Calculated properties

| formula | space group | case | theory | remark | Si-29 contact hyperfine constant [MHz] | b(²⁹Si) (A∥ = a + 2b) [MHz] |
|---|---|---|---|---|---|---|
| diamond cubic Si | Fd-3m | Sb on Si's site next to interstitial C, charge 0, spin 1/2, about Cs symmetry, nucleus: Si with 1 C at 1.77 Å and 2 Si at 2.29 Å, with the most spin | HSE | the isotropic part lacks core polarization | -124 | -41.9 |